Na2PbO3 (space group C2/m) by r²SCAN → m$_e$* 0.35 m_e
Ba$_3$LuRuIrO$_9$ (space group P6$_3$mc) by r²SCAN → m$_e$* 5.30 m_e
Cd$_3$Se$_2$S (space group Cc) by r²SCAN+rVV10 → m$_e$* 0.12 m_e
CrAsS$_3$ (space group Pnma) by r²SCAN+rVV10 → m$_e$* 0.54 m_e
KNa2Pu2O7 (space group Cmcm) by r²SCAN → m$_e$* 4.00 m_e
TlFeTiS$_3$ (space group P$\bar{1}$) by r²SCAN → m$_e$* 3.10 m_e
Tl$_2$CN$_2$ (space group P$\bar{1}$) by r²SCAN+rVV10 → m$_e$* 0.71 m_e
Tl$_2$MnTe$_3$O$_{12}$ (space group R$\bar{3}$m) by r²SCAN → m$_e$* 1.10 m_e
NaGeAsO$_5$ (space group C2/c) by r²SCAN → m$_e$* 0.40 m_e
KMnOsO6 (space group P312) by r²SCAN → m$_e$* 8.20 m_e
Cs2PuAs2O6 (space group C2/m) by r²SCAN+rVV10 → m$_e$* 8.00 m_e
C$_{18}$H$_{24}$N$_2$O$_4$Pd (space group P$\bar{1}$) by r²SCAN+rVV10 → m$_e$* 24.00 m_e
SrAg$_2$Te$_2$ (space group P$\bar{3}$m1) by r²SCAN+rVV10 → m$_e$* 0.15 m_e
CaMnO$_3$ (space group Cmcm) by r²SCAN+U → m$_e$* 0.73 m_e
Sr$_5$Sb$_3$O (space group I4/mcm) by r²SCAN+rVV10 → m$_e$* 1.10 m_e
Ba3Pr2UAs6 (space group C2/m) by r²SCAN+rVV10 → m$_e$* 14.00 m_e
MnN$_4$H$_8$Cl$_2$ (space group C2/m) by r²SCAN+rVV10 → m$_e$* 4.70 m_e
Ac$_3$AuO$_6$ (space group P2/m) by r²SCAN → m$_e$* 1.30 m_e
CdCo$_2$Se$_4$ (space group Fd$\bar{3}$m) by r²SCAN → m$_e$* 0.52 m_e
Cs$_3$Cd$_2$SnCl$_9$ (space group P$\bar{3}$m1) by r²SCAN+rVV10 → m$_e$* 0.31 m_e
Y$_2$OSeF$_2$ (space group P6$_3$/m) by r²SCAN → m$_e$* 3.10 m_e
Rb2HCl (space group R-3m) by r²SCAN+rVV10 → m$_e$* 0.51 m_e
MnO$_2$ (space group R$\bar{3}$m) by r²SCAN+U+rVV10 → m$_e$* 0.95 m_e
Tl5SbO5 (space group Cmc21) by r²SCAN → m$_e$* 0.87 m_e